Computed values

monoclinic Sn2Al2O7 [#15] was studied in sX-LDA, where its theoretical E_g equals 3.68 eV.